[LAK] 6H-SiC [P6₃mc], started as P63mc (remark: doubtful: it includes the strain energy of another functional's geometry): energy relative to the Pmma phase = -922.2 meV/atom
[GGA-PBEsol] wurtzite Si₀.₅Ge₀.₅ [P6₃mc]: energy relative to the Pmma phase = 19.45 meV/atom